Simulation summary

[DFT-PBEsol] PtScSi [#62]: compression modulus = 162 GPa
[DFT-r2SCAN] GaNi₄Y₄ [#12]: compression modulus = 89 GPa
[DFT-r2SCAN] GaPd₂Y [#62]: compression modulus = 119 GPa
[DFT-r2SCAN] Tb2MgPd2 [P4/mbm]: compression modulus = 81 GPa
[DFT-r2SCAN] ZrFeAl [Amm2]: compression modulus = 123 GPa
[DFT-r2SCAN] NaO₄V₂ [#15]: compression modulus = 84 GPa
[DFT-r2SCAN] YNiGa2 [Cmcm]: compression modulus = 100 GPa
[r²SCAN+rVV10] AgSY₂ [#63]: compression modulus = 85 GPa
[DFT-r2SCAN] Ga₅Pd₁₃ [#12]: compression modulus = 170 GPa
[r²SCAN+rVV10] LiNiIn4 [I4/mcm]: compression modulus = 61 GPa
[DFT-r2SCAN] PaSc₃ [#187]: compression modulus = 63 GPa
[DFT-r2SCAN] GeHoSi [#63]: compression modulus = 85 GPa
[DFT-r2SCAN] BaCa₂Zn₂ [#65]: compression modulus = 22 GPa
[DFT-r2SCAN] Cd₂SeTe₃Zn₂ [#5]: compression modulus = 48 GPa
[r²SCAN+rVV10] K₂O₆TeTi [#146]: compression modulus = 85 GPa
[DFT-PBEsol] La₆PdRh₃ [#11]: compression modulus = 50 GPa
[DFT-r2SCAN] LiGe2N3 [Cmc21]: compression modulus = 136 GPa
[DFT-r2SCAN] Co₂NZr₆ [#14]: compression modulus = 131 GPa
[DFT-r2SCAN] Li4CuAl3O8 [R-3m]: compression modulus = 150 GPa
[DFT-r2SCAN] PdPr₃Pt₈ [#160]: compression modulus = 161 GPa
[DFT-r2SCAN] GaMg₂O₆Sb [#146]: compression modulus = 184 GPa
[DFT-r2SCAN] BaHf4Se8 [R-3m]: compression modulus = 36 GPa
[DFT-PBEsol] LaPd2Ga [Pnma]: compression modulus = 107 GPa
[DFT-r2SCAN] La₃Si₄ [#71]: compression modulus = 78 GPa